Calculated properties

Task: estimate the ωB97X-D3(BJ) result for gaseous Sn(dmamp)⁺ (singlet, cation of: (1-dimethylamino-2-methyl-2-propoxo)tin).
Answer: net atomic charge of tin in the Hirshfeld scheme 0.69 e and Hirshfeld charge on the 1-dimethylamino-2-methyl-2-propoxo ligand 0.31 e

Q: What does r2SCAN+rVV10 give for the reaction Si-O + H2O → Si-OH + H-O of one molecule with one Si-O bond in CaMgSi₂O₆ glass (at one 1.62 Å bond picked as typical, with the attacked Si bonded to 4 O, and the leaving O to 1 Si and 2 Ca at angles of 94° and 108° to the bond, in the product) (remark: a learned potential made the glass; other bonds change too)?
A: The atoms-in-molecules (AIM) charge on the Si undergoing attack is 3.21 e, the Bader charge of the leaving oxygen is -1.39 e, the Bader charge of the oxygen from the molecule is -1.55 e and the Bader charge on the transferred H atom is 0.62 e.

Q: What does r2SCAN meta-GGA give for an O atom (bonded to 1 In, 1 Ga and 1 Zn; to 1 In and 2 Ga without the defect; 3.03 Å from the defect) at interstitial H (charge -1; as H on metal; nearest metals Zn at 1.5 Å, Ga at 2.1 Å, In at 3.3 Å, Zn at 3.4 Å and Ga at 3.5 Å) in amorphous In-Ga-Zn oxide (In:Ga:Zn = 1:2:1) (remark: not checked against measurements; a learned potential made the glass; usually not the lowest form at this charge; includes a lasting rearrangement of the glass; without the cell's charged background, about 0.2 eV higher per unit of positive charge; with the core hole its sign may differ)?
A: The initial-state contribution to the O 1s binding energy shift from the average over O atoms in the defect-free film is -0.32 eV and the O 1s BE shift (initial state only, same atom, defective minus pristine) is -0.14 eV.

Task: estimate the RPBE//rev-vdW-DF2 result for adsorbed Al(CH₂CHCH₂)Cl₂ on Al/Rh-terminated RhAl(110) (remark: the same calculation in rev-vdW-DF2 missed its lab check).
Answer: adsorption energy (negative values indicate binding) -1.09 eV and formation energy referenced to solid Al and gas-phase CH₄, HCl and H₂ 0.56 eV